Simulation summary

Compound & Symmetry & Case & Functional & Formation energy from the elements [eV/atom] \\
\hline
Y4CO3 & Pm-3m & - & r²SCAN & -2.5 \\
rhombohedral InAlO₂ (indium aluminum oxide) & R3̄m, #166 & - & GGA-PBEsol & -2.2 \\
orthorhombic CoMnO₄ (cobalt manganese oxide) & Pmc2₁, #26 & - & r2SCAN+U+rVV10 & -1.3 \\
cubic Y₃AlN (yttrium aluminum nitride) & Pm3̄m, #221 & - & r2SCAN+rVV10 & -1.1 \\
triclinic Zr₂₁Nb₇C₂₈O & P1, #1 & ISPIN = 1 & r²SCAN & -0.9 \\
cubic intermetallic PuTl₇ & Fm3̄m, #225 & - & r²SCAN & -0.1 \\
monoclinic Li₅Mn₂Fe₃O₁₀ (lithium manganese iron oxide) & C2/c, #15 & - & r2SCAN+U & -2.0 \\
triclinic NaCa₄Ti₄TaSi₅O₂₅ & P1, #1 & - & r2SCAN+U & -3.3 \\